Simulation summary

1. bcc Fe: PBE ρ 8.076 g/cm³, mean nearest-neighbor separation 2.462 Å, cell length a 2.842 Å, average of the 8 shortest interatomic distances from the Fe site 2.462 Å; vs experiment: density 7.86 g/cm³ (pure), a = 2.866 Å (bcc, polycrystal, 298 K, high-purity vacuum-melted iron)
2. Al₂CuLi in No. 225: PBEsol ρ 3.851 g/cm³, mean nearest-neighbor separation 2.593 Å, cell length a 5.988 Å, average of the 8 shortest interatomic distances from the Cu site 2.593 Å
3. Ga₂InAsSb₂ in No. 119: PBEsol ρ 5.572 g/cm³, mean nearest-neighbor separation 2.607 Å, cell length a 4.309 Å, lattice parameter c 18.38 Å, average of the 4 shortest interatomic distances from the As site 2.533 Å
4. Ba2ScNbO6 in Pmm2: PBEsol ρ 6.093 g/cm³, mean nearest-neighbor separation 2.141 Å, cell length a 4.083 Å, lattice parameter b 8.223 Å, lattice parameter c 4.128 Å, average of the 5 shortest interatomic distances from the Sc site 2.079 Å
5. NbScSr₂O₆ in No. 123: PBE ρ 4.986 g/cm³, mean nearest-neighbor separation 2.148 Å, cell length a 4.075 Å, lattice parameter c 8.203 Å, average of the 4 shortest interatomic distances from the Sr site 2.733 Å
6. Ni₂CoMo in No. 216: PBEsol ρ 9.808 g/cm³, mean nearest-neighbor separation 2.465 Å, cell length a 5.692 Å, average of the 8 shortest interatomic distances from the Mo site 2.465 Å
7. ZrSiC₂ in No. 8: PBEsol ρ 4.541 g/cm³, mean nearest-neighbor separation 1.978 Å, cell length a 14.75 Å, lattice parameter b 3.284 Å, lattice parameter c 6.659 Å, cell angle beta (conventional cell) 102.9 deg
8. ZrHf₂SiO₈ in No. 6: PBEsol ρ 7.659 g/cm³, mean nearest-neighbor separation 1.893 Å, cell length a 5.365 Å, lattice parameter b 3.507 Å, lattice parameter c 7.113 Å, cell angle beta (conventional cell) 101.7 deg
9. PbZnSeTe in R3m: PBE ρ 5.699 g/cm³, mean nearest-neighbor separation 2.676 Å, cell length a 4.424 Å, lattice parameter c 24.72 Å, average of the 4 shortest interatomic distances from the Pb site 3.048 Å
10. P3Se2S in P-3m1: PBEsol ρ 4.495 g/cm³, mean nearest-neighbor separation 2.576 Å, cell length a 3.645 Å, lattice parameter c 9.081 Å, average of the 6 shortest interatomic distances from the P site 2.593 Å
11. Ni₃Sb in No. 194: PBE ρ 9.501 g/cm³, mean nearest-neighbor separation 2.598 Å, cell length a 5.301 Å, lattice parameter c 4.277 Å, d_min(Ni–any atom) 2.581 Å
12. LiZrSiAs in No. 129: PBEsol ρ 5.113 g/cm³, mean nearest-neighbor separation 2.609 Å, cell length a 3.627 Å, lattice parameter c 9.930 Å, average of the 8 shortest interatomic distances from the Li site 2.559 Å